r2SCAN run on As2Cl3F3 in P1, #1 finished: density = 2.49 g/cm³, E_compound − E_competing phases = 34 meV/atom, cohesive energy (E_coh) = 3.06 eV atom⁻¹
r2SCAN+U run on Mn16O31 in Cm, #8 finished: density = 4.71 g/cm³, E_compound − E_competing phases = 58 meV/atom
PBE run on SnScNa in Pnma, #62 finished: density = 3.71 g/cm³, E_compound − E_competing phases = 149 meV/atom, cohesive energy (E_coh) = 3.10 eV atom⁻¹
PBE run on Al3Ho in R-3m, #166 finished: density = 5.29 g/cm³, E_compound − E_competing phases = -25 meV/atom, DOS at E_F = 0.32 per eV per atom; vs measured: Al3Ho (hexagonal): density 5.372 g/cm³ (X-ray density)